Simulation summary

compound  symmetry  system  functional  remark  result
LiPtIn2  Fm-3m  V_In^{0} center, calculated in a cell of 32 atoms  DFT (r2SCAN)  -  average outward displacement of the defect's nearest neighbors -0.514 Å; greatest distance moved by any host atom 1.065 Å
W2Mo3AlN6  P3m1  W_Al^{0} center, calculated in a cell of 48 atoms  DFT (r2SCAN)  -  average outward displacement of the defect's nearest neighbors 0.063 Å; greatest distance moved by any host atom 0.198 Å
Sc3RhGa2  P4/mmm  neutral Sc-on-Ga antisite, 24-atom cell  DFT (r2SCAN)  doubtful: the result may have an error that comes from the set-up or the analysis  average outward displacement of the defect's nearest neighbors 0.035 Å
Mg2Ir3Zn3  Amm2  V_Ir^{0} center (site 1 of 2), calculated in a cell of 24 atoms  DFT (r2SCAN)  -  average outward displacement of the defect's nearest neighbors 0.001 Å; greatest distance moved by any host atom 0.125 Å
Sn3SiGe4  Amm2  Si_Ge^{0} center (site 2 of 3), calculated in a cell of 32 atoms  DFT (r2SCAN)  -  average outward displacement of the defect's nearest neighbors -0.040 Å; greatest distance moved by any host atom 0.041 Å
Pd2SnTe3Se3  Cm  neutral Te vacancy (5-fold site), 27-atom cell  DFT (PBEsol)  -  average outward displacement of the defect's nearest neighbors 0.044 Å; greatest distance moved by any host atom 0.223 Å
Sc3Ni7B2  C2/m  neutral Sc vacancy (16-fold site), 36-atom cell  DFT (r2SCAN)  -  average outward displacement of the defect's nearest neighbors -0.054 Å; greatest distance moved by any host atom 0.566 Å
In4NPAs2  P-42m  V_In^{0} center, calculated in a cell of 32 atoms  DFT (r2SCAN)  doubtful: the result may have an error that comes from the set-up or the analysis  average outward displacement of the defect's nearest neighbors 0.342 Å
Mn2FeGaC  P4/mmm  Fe_Ga^{0} center, calculated in a cell of 30 atoms  DFT (r2SCAN)  -  average outward displacement of the defect's nearest neighbors -0.014 Å; greatest distance moved by any host atom 0.032 Å
SnGe5  P3m1  neutral Ge vacancy (site 7 of 10), 48-atom cell  DFT (r2SCAN)  -  average outward displacement of the defect's nearest neighbors -0.050 Å; greatest distance moved by any host atom 0.384 Å
Pt5NiAl9  P3m1  neutral Al vacancy (site 1 of 9), 45-atom cell  DFT (r2SCAN)  -  average outward displacement of the defect's nearest neighbors -0.051 Å; greatest distance moved by any host atom 0.061 Å
W3SnS7Se  P3m1  V_S^{0} center (site 3 of 7), calculated in a cell of 36 atoms  r²SCAN+rVV10  doubtful: the cells may differ in a second way, such as a distortion that only some of them made, so their differences needn't come from the stated change  average outward displacement of the defect's nearest neighbors -0.050 Å; greatest distance moved by any host atom 1.783 Å
TiNb4WC4  P-1  V_Nb^{0} center (site 2 of 2), calculated in a cell of 30 atoms  DFT (r2SCAN)  -  average outward displacement of the defect's nearest neighbors 0.011 Å; greatest distance moved by any host atom 0.102 Å
Pb2TiSnO6  R3  V_Pb^{0} center (site 2 of 2), calculated in a cell of 30 atoms  DFT (r2SCAN)  -  average outward displacement of the defect's nearest neighbors 0.127 Å; greatest distance moved by any host atom 1.264 Å
Ca2IrO4  Cmmm  Ir_Ca^{0} center, calculated in a cell of 28 atoms  DFT (r2SCAN)  -  average outward displacement of the defect's nearest neighbors -0.230 Å; greatest distance moved by any host atom 0.242 Å
RaGa2SiSe6  P1  neutral Ga vacancy (site 1 of 2), 30-atom cell  DFT (r2SCAN)  -  average outward displacement of the defect's nearest neighbors -0.220 Å; greatest distance moved by any host atom 0.798 Å